First-principles data

| crystal | space group | case | functional | remark | result |
|---|---|---|---|---|---|
| gas-phase dissociation Co(NH2)(iPr-amd)⁻ → Co(NH2) + iPr-amd⁻ | - | iPr-amd: N,N'-diisopropylacetamidinato | ωB97M-V//ωB97X-D3(BJ) | not checked against measurements; spin-contaminated | dissociation energy D_0 2.48 eV |
| F on O's site in amorphous InGaZnO4 | - | at an O site originally bonded to Zn at 1.91 Å, In at 2.09 Å, In at 2.18 Å, In at 2.27 Å | HSE06 (relaxed in HSE06) | a learned potential made the glass; not checked against measurements; one site in one model | Fermi level, counted upwards from the conduction band minimum, at which the ion takes two electrons and parts into a neutral O vacancy and a distant ion (charge +1) 0.20 eV |
| hexagonal ZrB2 | P6/mmm | interstitial tin (Sn_i) diffusion | PBEsol on r2SCAN geometries | not checked against measurements; may not be converged with the cell's size; a lower path may be missing | solution energy at the highest saddle point, relative to bulk Sn 15.69 eV |
| atomic I adsorbed on Al-terminated θ-CuAl2(001) precovered with 6.8 CH3 per nm² | - | 1.46 nm² cell | RPBE//rev-vdW-DF2 | the same calculation in rev-vdW-DF2 missed its lab check on clean surfaces; the surface itself rearranges; the layer rearranges into a higher form than its reference, and a lower one may exist | adsorption energy E_ads (negative = bound) -1.50 eV; ΔΔE_ads vs. clean surface (positive = weaker binding) 0.88 eV |
| adsorbate-free (-111) face of monoclinic-phase ZrO2 | - | band of the antisymmetric C-H stretch of CH3 bonded to Si (6 modes per cell) at the reacting site after the step SiMe3(NMe2) → SiMe3* + NMe2*, 1.3 nm² cell | r2SCAN+rVV10 | such values missed their lab check in r2SCAN+rVV10; the product may have lower forms | harmonic freq. (intensity-weighted avg.) 3087 cm-1; anharmonic wavenumber estimated from a Morse potential 2958 cm-1; harmonic wavenumber ν̃ of the deuterated analogue (D instead of H) 2282 cm-1 |
| m-HfO2 | - | sulfur-for-oxygen substitution neighboring a sulfur-for-oxygen substitution (S_O–S_O), charge -1, spin 1/2, on the O site with 3 Hf at a mean 2.08 Å and the O site with 3 Hf at a mean 2.08 Å, about C1 symmetry, nucleus: Hf with 7 O at 2.07 to 2.29 Å, 3.09 Å from the atom with the most spin | DD-PBE0 on HSE06 geometries | - | atomic spin population (Voronoi partitioning) 0.197 electrons |
| rearranged NH2/NH-functionalized a-Si3N4 surface | - | one impact of a neutral 5 eV Cl atom, incident along the normal, aimed at a point 0.1 Å from the highest Si atom, on a line that passes 0.60 Å from H 0.7 Å above the top and 0.66 Å from N at the top, slab at 0 K, depths below the host's highest atom, negative above it | r2SCAN molecular dynamics | one trajectory, not a mean; a learned potential made the glass | nearest-neighbor distance of the projectile at t = 1.3 fs 2.99 Å; nearest-neighbor distance of the projectile at t = 13.3 fs 2.23 Å; nearest-neighbor distance of the projectile at t = 25.3 fs 1.54 Å; nearest-neighbor distance of the projectile at t = 39.2 fs 2.08 Å; nearest-neighbor distance of the projectile at t = 58.4 fs 2.20 Å; nearest-neighbor distance of the projectile at t = 80.2 fs 2.29 Å |
| pristine W(110) | - | surface W atom (bonded to H and 10 W, and to C of the adsorbate; level with the adsorbate-free surface's top heavy atom) beside intact adsorbed benzotriazole, coverage 0.88 per nm² | r2SCAN ΔSCF on r2SCAN+rVV10 geometries | its lab check passed, but had no case like this | binding energy of the W 4f7/2 photoemission line (zero at the Fermi level, calibrated using one measured line) 31.11 eV; W 4f7/2 core-level shift with respect to the substrate line -0.28 eV; W 4f7/2 initial-state shift vs. the substrate line -0.16 eV; final-state (screening) contribution to the W 4f7/2 binding energy shift from the substrate line -0.12 eV |
| the reaction CHCHCHCHCHCO* → CHCHCHCHCH* + CO* on Rh(100) | - | - | RPBE//rev-vdW-DF2 | not checked against measurements | reaction energy with each species adsorbed separately -0.70 eV |
| defect complex V_O + 2 H near the heterointerface of an amorphous Al2O3 film on amorphous In3GaZn2O8 | - | 0.4 Å into the amorphous Al2O3 from interface 1 | HISS | one site in one model; one charge is only metastable; the passivant doesn't stay bonded at the defect; its depth differs with its charge; the same calculation in HSE06 missed its lab check | thermodynamic charge-state transition energy (+4/+2) measured from the valence band top of amorphous In3GaZn2O8 3.28 eV |
| ordered Hf0.5Zr0.5O2 | Pc | strontium-for-hafnium substitution neighboring a nitrogen-for-oxygen substitution (Sr_Hf–N_O), polar orthorhombic phase, Hf and Zr in alternate (001) planes, charge +1, on the O site with 2 Hf at 2.04 to 2.13 Å and 1 Zr at 2.17 Å | DFT (r2SCAN) | - | Bader partial charge q on one oxygen atom lying 3.0 Å from the defect center -1.33 e; Bader partial charge q on one hafnium atom lying 3.0 Å from the defect center 2.60 e; avg. Bader charge (2 O sites, 3.2 Å from defect center) -1.35 e; avg. Bader charge (3 O sites, 3.4 Å from defect center) -1.33 e; Bader partial charge q on one hafnium atom lying 3.4 Å from the defect center 2.63 e; Bader partial charge q on one oxygen atom lying 3.6 Å from the defect center -1.33 e |
| Pd_2/θ-TaN(0001):NH (1 ML, on the next N sites) | - | - | DFT (PBEsol) | an idealized termination; the same calculation in r2SCAN+rVV10 missed its lab check; reactions weren't searched for, so a lower one may exist | energy difference E(surface bonds broken) − E(lowest intact form) -0.84 eV |